Computed values

When a surface Ru atom (bonded to 9 Ru, and to C of the adsorbate; level with the adsorbate-free surface's top heavy atom; one of 4 alike) beside intact adsorbed PhSH on bare Ru(0001) surface (adsorption density 0.99 nm⁻²) is calculated with RPBE ΔSCF on r²SCAN+rVV10 geometries (remark: its lab check passed, but had no case like this; at best metastable, as a reacted form is lower), the Fermi-referenced Ru 3d5/2 XPS binding energy calibrated to a single measured peak is 279.74 eV and the ΔBE(Ru 3d5/2) vs. the substrate peak is -0.25 eV.